formula; method; radiative coefficient B [10⁻¹⁰ cm³/s]; log10(direct Auger coefficient C_p) [cm⁶/s]; height of the lowest X or L valley [eV]
strained GaInAs₂ with ε = +1.7%; VASP (mBJ); 0.254; -28.03; 0.571
GaIn3Sb4 at −0.7% strain; VASP (mBJ); 0.220; -26.20; 0.290